DFT results

With DD-PBE0 on HSE06 geometries, we obtain for an iron substitutional on titanium in rutile titanium dioxide (space group P4_2/mnm) (charge 0, spin 2, about D2h symmetry, nucleus: Ti with 6 O at 1.93 to 1.99 Å, 2.9 Å from the atom with the most spin, mean of 2 alike) (remark: not checked against measurements) an e²qQ/h of ⁴⁷Ti of -21.9 MHz.